Calculations on an O atom (bonded to 1 In and 3 Zn; 2.74 Å from the defect) at interstitial H (charge -1; as H on metal; nearest metals Ga at 1.6 Å, In at 1.9 Å, Zn at 2.7 Å, Zn at 3.0 Å and Ga at 3.2 Å) in amorphous mixed oxide of indium, gallium and zinc in the atomic proportions 2:1:3 with DFT-r2SCAN (remark: not checked against measurements; a learned potential made the glass; usually not the lowest form at this charge; without the cell's charged background, about 0.2 eV higher per unit of positive charge; with the core hole its sign may differ) yield an initial-state O 1s core-level binding energy shift relative to the O average in the defect-free film of -0.01 eV and an initial-state oxygen 1s core-electron binding energy minus that of the same atom without the defect of -0.18 eV. With harmonic transition-state theory on RPBE//rev-vdW-DF2, we obtain for Al(N(CH3)2)3(ad) + RuCl4(ad) → Al(N(CH3)2)3Cl(ad) + RuCl3(ad) on RuAl(110) (Al/Ru-terminated) (remark: further bonds break past the saddle) a log10 of the forward rate coefficient in s⁻¹ per surface site at 200 °C, for unit coverages of the reactants of 3.0, a log10 of the forward rate coefficient in s⁻¹ per surface site at 300 °C, for unit coverages of the reactants of 4.9, a log10 of the forward rate coefficient in s⁻¹ per surface site at 400 °C, for unit coverages of the reactants of 6.3 and a log₁₀(k_−1/s⁻¹), reverse step, per site with θ = 1 for each reacting adsorbate, T = 300 °C of 12.6. With r2SCAN-D4//ωB97X-D3(BJ), we obtain for the reactant complex of the gas-phase silylation MoH2Cp2 + Si2Cl6 → MoH(SiCl3)Cp2 + SiHCl3 (spin singlet) (remark: not checked against measurements) a relative enthalpy at 298 K (vs. separated reactants) of -13.4 kJ/mol. Calculations on interstitial O near the interface of GeO2 on Ge(001) (0.6 Å into the amorphous GeO2 from interface 1, bonded to 2 Ge at charge 0, bonded to 2 Ge at charge -2) with DFT-r2SCAN (remark: one site in one model; shallow levels aren't counted; the defect moves or rebonds away from this site) yield a stable charge state throughout the Ge band gap of 0.00 e. Calculations on the band of the torsion of OH bonded to Si (one mode per cell) at the reacting site after the step O-Si(SiCl3)Cl2* + H2O → O-Si(SiCl3)Cl(OH)* + HCl (earlier: Si2Cl6 binds at O-H and loses Cl as HCl; SiCl3 = trichlorosilyl) on amorphous InGaZnO4 with 6.9 OH per nm² (1.2 nm² cell) with DFT-PBEsol (remark: not checked against measurements; one small patch, and a learned potential made the glass; another conformer than in r2SCAN+rVV10; the product may have lower forms; rough, from few k-points) yield an IIR per cell (in-plane, x + y) of 140 km/mol. Calculations on a Fe atom occupying a Zr lattice site (Fe_{Zr}) in baddeleyite (zirconia) (net charge -2, spin quantum number 2, approx. C1 local symmetry) with PBEsol on HSE06 geometries yield a spin population summed over all Fe atoms of 3.62 electrons, a spin population summed over all O atoms of 0.36 electrons and a spin population summed over all Zr atoms of 0.03 electrons. Calculations on zinc blende BeO with Zn on 4.17% of the cation sites (stress-free, one quasi-random Be46Zn2O48 cell) with HSE06 on r2SCAN+rVV10 geometries (remark: not checked against measurements) yield a valence band top measured from that of the wurtzite phase, using anion alignment of -0.03 eV and a conduction-band offset relative to the wurtzite phase, aligned at the anions of -0.14 eV. With ωB97M-V/C-PCM//B3LYP-D4, we obtain for the aqueous cleavage of the Si-H bond of Si(OH)-H on an edge of a ten-atom cage cut from silicon and capped with H, as on a (100) face (a cluster model of silicon) by HF with H3O⁺ (3 further explicit waters, etchant at 1 mol/L, its parts already together, an alternative to the lowest path found, associative path) (remark: this method missed its lab check) a Δ‡G at 25 °C (greatest increase from the reactants or any preceding local minimum) of 95.4 kJ/mol.